compound & space group & functional & magnetic moment [Bohr magnetons per atom] \\
\hline
trigonal Ga2ZnPdLi2 & #164 & r2SCAN & 0.00 \\